{"compound": "5-layer WSe2 with AbA CaC AcA CaC AbA stacking", "system": "stacking order: bottom → top, anions: uppercase", "method": "rev-vdW-DF2 with spin-orbit coupling", "remark": "not checked against measurements", "conduction band minimum relative to the vacuum above (at 0.56 of the way from Γ to K) [eV]": -4.145, "share of the conduction band minimum on layer 1 from the bottom [%]": 9, "share of the conduction band minimum on layer 2 from the bottom [%]": 30, "share of the conduction band minimum on layer 3 from the bottom [%]": 22, "share of the conduction band minimum on layer 4 from the bottom [%]": 30, "share of the conduction band minimum on layer 5 from the bottom [%]": 9}
{"compound": "5-layer stack of BN in Ab Bc Cb Ac Ca stacking", "system": "stacking order: bottom → top, anions: uppercase", "method": "HSE06 on r²SCAN+rVV10 geometries", "remark": "not checked against measurements", "conduction band minimum relative to the vacuum above (at M) [eV]": -1.158, "share of the conduction band minimum on layer 1 from the bottom [%]": 9, "share of the conduction band minimum on layer 2 from the bottom [%]": 36, "share of the conduction band minimum on layer 3 from the bottom [%]": 38, "share of the conduction band minimum on layer 4 from the bottom [%]": 15, "share of the conduction band minimum on layer 5 from the bottom [%]": 3}